Computed values

Formula & Symmetry & System & Theory & Remark & Result \\
\hline
WC & P-6m2 & - & optB86b-vdW on r²SCAN geometries & - & formation energy (against diamond) -0.25 eV/atom \\
tantalum diboride & P6/mmm & H at a vacancy trap on the B sublattice, 3 Ta and 4 B around the hydrogen atom & r2SCAN & the real crystal is probably full of vacancies, unlike this ideal one & shortest H-Ta distance 1.90 Å; shortest H-B distance 2.05 Å; distance of H from the nearest ideal B site (a vacated one) 0.91 Å \\
HCl adsorbed on bare TiN(111), ending in Ti & - & coverage 1.08 per nm², reacted: split into Cl (on Ti) and H (on Ti), 1 Cl-H bond opened & RPBE & the same calculation in r2SCAN+rVV10 missed its lab check; the slab's magnetism is unchecked; other products may be lower & reactive adsorption energy from the gas (negative if exothermic) -3.69 eV \\
amorphous Si3N4 surface with 4.3 NH2 nm⁻² and 4.3 NH nm⁻² & - & reaction Ru(chd)(CO)3 → RuC9H8O3(NH2)* (in which the surface's Si-N bond parts, with what it took from the surface in brackets; Ru(chd)(CO)3 = tricarbonyl(1,3-cyclohexadiene)ruthenium) at a full inhibitor layer of acetylacetone (enol) (bound by Hacac + NH2* → C5H7O2* + NH3; 3.4 per nm²), A = 1.16 nm², P = 10 Pa & transition-state theory on optB88-vdW//r²SCAN+rVV10 & not checked against measurements; from a constrained structure, not a true saddle; its edge-sharing tetrahedra may be unusually reactive; one patch of a glass that a learned potential made; the final products' energy is unknown; the slab has a lower form; with estimated vibrations & log10 of the net rate per site in s⁻¹, ignoring competing reactions (150 °C) -48.2; log10 of the net rate per site in s⁻¹, ignoring competing reactions (250 °C) -39.5; log10 of the net rate per site in s⁻¹, ignoring competing reactions (350 °C) -33.6 \\
gaseous AlMe2(OSiMe3) & - & name: dimethyl(trimethylsiloxo)aluminium & B2GP-PLYP-D3(BJ)//ωB97X-D3(BJ) & not checked against measurements; the ion is at best metastable & adiabatic electron affinity -0.03 eV; anion vertical detachment energy 0.87 eV \\
gaseous Mo(NMe2) & - & name: (dimethylamido)molybdenum & ωB97X-D3(BJ) & - & zero-point energy 2.198 eV \\
clean Mo(110) surface & - & reaction Mo(CO)6 → Mo(CO)5* + CO* at a full inhibitor layer of (dimethylamino)trimethylsilane (bound by SiMe3(NMe2) → SiC5H14N* + ½ H2; 2.0 per nm²), A = 1.54 nm², P = 10 Pa & transition-state theory on rev-vdW-DF2//r²SCAN+rVV10 & not checked against measurements; from a constrained structure, not a true saddle; its electronic state is in doubt; the inhibitors move aside, over an unknown barrier; the rate leaves out the wait in a deeper state, so may be far too fast; the top may be a constrained point on the way into the layer; with estimated vibrations & Arrhenius activation energy of the reaction from the adsorbed state (250 °C) 0.74 eV; log10 of the rate constant of the reaction from the adsorbed state in s⁻¹ (250 °C) 3.6 \\
electron-attachment-induced fragmentation of vapor-phase TeF6 into TeF5⁻ and neutral F & - & - & r²SCAN-D4//ωB97X-D3(BJ) & not checked against measurements & thermochemical threshold energy at 0 K -0.87 eV \\